First-principles data

When the (010) WMo2 surface (Fmmm, #69) (film 11.1 angstroms in thickness) is calculated with r²SCAN, the density of states within about 0.2 eV of the Fermi energy is 0.695 states/eV per atom.